Computed values

Compound  Space group  Method  Result
Cs2PuF6  P-3m1  r²SCAN  nearest neighbours (Pu–F) 2.16 Å; nearest neighbours (Cs–F) 3.06 Å
Rb2HgNpBr6  R3  r2SCAN+U  nearest neighbours (Np–Br) 2.78 Å; nearest neighbours (Rb–Br) 3.46 Å; nearest neighbours (Hg–Br) 3.69 Å
BaSrNCl  R-3m  r2SCAN+rVV10  nearest neighbours (Sr–N) 2.64 Å; nearest neighbours (Ba–N) 2.74 Å; nearest neighbours (Sr–Cl) 3.12 Å; nearest neighbours (Ba–Cl) 3.29 Å
CoRh3Ga4  P4/mmm  r²SCAN  nearest neighbours (Co–Ga) 2.50 Å; nearest neighbours (Rh–Ga) 2.58 Å
C15H12N2OS  P-1  r2SCAN+rVV10  nearest neighbours (H–O) 1.02 Å; nearest neighbours (C–H) 1.08 Å; nearest neighbours (C–N) 1.31 Å; nearest neighbours (C–O) 1.33 Å; nearest neighbours (C–C) 1.37 Å; nearest neighbours (C–S) 1.72 Å
Sr2BiPuO6  C2/m  r2SCAN+U  nearest neighbours (Pu–O) 2.14 Å; nearest neighbours (Bi–O) 2.32 Å; nearest neighbours (Sr–O) 2.49 Å
La4CoInBi  Cmcm  r²SCAN  nearest neighbours (La–Co) 2.52 Å; nearest neighbours (La–In) 3.29 Å; nearest neighbours (La–Bi) 3.33 Å
Ag4Br3F2  C2/c  r²SCAN  nearest neighbours (Ag–F) 2.21 Å; nearest neighbours (Ag–Br) 2.63 Å
Mg2In2Bi3  P-1  r2SCAN+rVV10  nearest neighbours (Mg–Bi) 2.96 Å; nearest neighbours (In–In) 2.98 Å
CsRb2NpF8  I-4m2  r²SCAN  nearest neighbours (Np–F) 2.19 Å; nearest neighbours (Rb–F) 2.88 Å; nearest neighbours (Cs–F) 2.93 Å
Sc2AuZn  P4/mmm  r²SCAN  nearest neighbours (Sc–Au) 2.91 Å; nearest neighbours (Sc–Zn) 2.91 Å
Cu2Au6Al  P42/mnm  r²SCAN  nearest neighbours (Au–Al) 2.61 Å; nearest neighbours (Cu–Au) 2.70 Å
RbKBe2Cl6  C2/c  r2SCAN+rVV10  nearest neighbours (Be–Cl) 1.92 Å; nearest neighbours (K–Cl) 3.04 Å; nearest neighbours (Rb–Cl) 3.28 Å
In3SnBi  P21/m  r2SCAN+rVV10  nearest neighbours (In–Sn) 2.96 Å; nearest neighbours (In–In) 3.00 Å; nearest neighbours (In–Bi) 3.10 Å
YSc3Zn2  Pmc21  r²SCAN  nearest neighbours (Sc–Zn) 2.70 Å; nearest neighbours (Y–Zn) 2.95 Å
Ba2PdInO6  Fm-3m  r²SCAN  nearest neighbours (Pd–O) 1.99 Å; nearest neighbours (In–O) 2.13 Å; nearest neighbours (Ba–O) 2.91 Å